{"compound": "Ag2GaAlS4 (102) surface", "space_group": "I-4, #82", "system": "top layer S, then Ag2GaAlS2, from the bulk band edges", "method": "r²SCAN", "electron affinity χ [eV]": 4.21}
{"compound": "Hf3TiO8 (010) surface", "space_group": "P-1, #2", "system": "top layer 2 O, then 2 O and 2 Hf, from the bulk band edges", "method": "HSE", "electron affinity χ [eV]": 3.73}
{"compound": "Mg3WO6 (11-20) surface", "space_group": "R-3, #148", "system": "top layer O, then 2 Mg, from the bulk band edges", "method": "HSE", "electron affinity χ [eV]": 2.49}
{"compound": "Cu2InAlS4", "space_group": "I-4", "system": "(110) surface, ending in S over CuAl, from the bulk band edges", "method": "HSE", "electron affinity χ [eV]": 4.15}
{"compound": "Cu(NH3)2Br (010) surface", "space_group": "C2/c, #15", "system": "top layer 2 H, then H2Br, from the bulk band edges", "method": "r2SCAN+rVV10", "electron affinity χ [eV]": 1.57}
{"compound": "NiCoCr4S8", "space_group": "F-43m", "system": "(100) surface, ending in Cr2S4 over Co, Cr2S4 and Ni, from the bulk band edges", "method": "HSE", "electron affinity χ [eV]": 5.40}
{"compound": "C6H8KN5O2 (100) surface", "space_group": "C2/c, #15", "system": "top layer H, then H and H, from the bulk band edges", "method": "HSE", "electron affinity χ [eV]": 1.58}
{"compound": "ZnAs", "space_group": "Pbca", "system": "(001) surface, ending in Zn over As, from the bulk band edges", "method": "HSE", "electron affinity χ [eV]": 3.91}
{"compound": "Ni5O8", "space_group": "C2/m", "system": "(110) surface, ending in O over O, from the bulk band edges", "method": "HSE", "electron affinity χ [eV]": 4.83}
{"compound": "NiP4O11 (010) surface", "space_group": "P21/c, #14", "system": "top layer O, then O and O, from the bulk band edges", "method": "r2SCAN+U", "electron affinity χ [eV]": 3.94}
{"compound": "RbV3O8 (011) surface", "space_group": "P21/m, #11", "system": "top layer O, then O and O, from the bulk band edges", "method": "HSE", "electron affinity χ [eV]": 4.97}
{"compound": "monoclinic LaVO4 (102) surface", "system": "top layer 2 O (out of LaVO4), then LaVO2 (out of LaVO4) and LaVO4, from the bulk band edges", "method": "HSE", "electron affinity χ [eV]": 3.30}